Calculated properties

With HSE03, we obtain for Y3Rh2 (R-3) a density of states N(E) averaged over approximately E<sub>F</sub> ± 0.4 eV of 0.599 states/eV per atom.
With PBEsol, we obtain for monoclinic BiLuO<sub>4</sub> (#13) an elastic Debye temperature θ<sub>D</sub> of 242.2 K.
With PBEsol, we obtain for cubic AlCuRh<sub>2</sub> (#225) a density of states N(E) averaged over approximately E<sub>F</sub> ± 0.2 eV of 0.999 states/eV per atom and a mean Fermi speed of 3.409 10⁵ m/s.
Calculations on trigonal Al<sub>2</sub>GaN<sub>2</sub>P (#156) with PBEsol yield a density of states N(E) averaged over approximately E<sub>F</sub> ± 0.2 eV of 0.106 states/eV per atom.
Calculations on the v<sub>C</sub><sup>0</sup> defect (site 4 of 6) in trigonal TiSi<sub>4</sub>TaC<sub>6</sub> (#156) (48-atom cell) with r2SCAN yield an average outward displacement of the defect's nearest neighbors of -0.030 Å and a maximum host-atom displacement of 0.258 Å.
Calculations on the (001) surface of Pb5S4Se (I4/m) (11.9 Å film) with PBEsol yield an ionization potential of 4.45 eV.
With MS1, we obtain for the (010) surface plane of monoclinic SrHOBr (#12) (6.4 Å film) (remark: doubtful: it includes the strain energy of another functional's geometry) a surface energy of 0.41 J/m^2.
With PET-OMat-S (machine-learned potential), we obtain for the (10-10) surface plane of hexagonal Ga<sub>2</sub>Cu<sub>3</sub>Mg (#194) (10.8 Å film) a surface energy of 1.16 J/m^2.
With r2SCAN, we obtain for the Nb<sub>V</sub> defect in orthorhombic NiPtRuV (#47) (1 in 8) a density of states N(E) averaged over approximately E<sub>F</sub> ± 0.4 eV of 0.872 states/eV per atom.
With r2SCAN, we obtain for the (001) surface of MgRuO4 (P2/c) (12.6 Å film) a density of states N(E) averaged over approximately E<sub>F</sub> ± 0.2 eV of 0.587 states/eV per atom.
Calculations on the Va<sub>Nb</sub><sup>0</sup> defect (next to 4 Nb and 12 V) in trigonal V<sub>8</sub>Nb<sub>3</sub>Zr (#156) (36-atom cell) with r2SCAN+D3(BJ) yield a density of states N(E) averaged over approximately E<sub>F</sub> ± 0.4 eV of 1.218 states/eV per atom.
Calculations on Sr substituting for Ba (site 2 of 2) in Ba3Fe2AlO9 (P-3m1) (1 in 9) with PBEsol (remark: doubtful: the cells may differ in a second way, such as a distortion that only some of them made, so their differences needn't come from the stated change) yield an energy of substitution of -0.36 eV.
Calculations on hexagonal Cd<sub>2</sub>Dy (#191) with HSE06 yield a density of states N(E) averaged over approximately E<sub>F</sub> ± 0.2 eV of 1.003 states/eV per atom, a degree of spin polarisation around E<sub>F</sub> of -58.96 % and a largest local spin magnetic moment μ<sub>spin</sub> of 4.483 μ_B.
With PBEsol+D3(BJ), we obtain for the (11-20) surface plane of trigonal ordered In<sub>0.5</sub>Ga<sub>0.5</sub>P<sub>0.5</sub>Sb<sub>0.5</sub> (#156) (4.2 Å film) (remark: doubtful: it includes the strain energy of another functional's geometry) a surface energy of 0.53 J/m^2.
With SevenNet-l3i5 (machine-learned potential), we obtain for La3CrAl3Ge2 (P-62m) a bulk modulus of 71 GPa.
Calculations on the (001) surface of KCl2 (C2/m) (8.8 Å film) with HLE17 yield an ionization potential of 8.77 eV.